{"formula": "amorphous Si3N4 slab terminated by NH2 (4.3 nm⁻²) and NH (4.3 nm⁻²)", "case": "N atom (bonded to 2 H and C, and to Si of the surface; donating an H bond to N) of intact adsorbed BuNH2, areal coverage of 0.86 per square nanometer", "xc": "PBEsol ΔSCF on r2SCAN+rVV10 geometries", "remark": "its lab check passed, but had no case like this; one small patch, and a learned potential made the glass; the surface is metastable, as it has a lower form; a bond of the surface opens", "N 1s binding energy (referenced to the vacuum level of the adsorbate-free surface, calibrated to one measured line) [eV]": 405.37, "N 1s BE shift from the substrate signal [eV]": 4.20}
{"formula": "amorphous SiO2 with 4.1 OH per nm²", "case": "N atom (in C8H25MoN4; bonded to 2 C and Mo; one of 3 alike) of reacted Mo(NMe2)4 (turned into C8H25MoN4 (with H from the slab, on O)), coverage 0.69 per nm²", "xc": "PBEsol ΔSCF on r2SCAN+rVV10 geometries", "remark": "its lab check passed, but had no case like this; one small patch, and a learned potential made the glass; the surface is metastable, as it has a lower form; other products may be lower", "N 1s binding energy (referenced to the vacuum level of the adsorbate-free surface, calibrated to one measured line) [eV]": 403.14}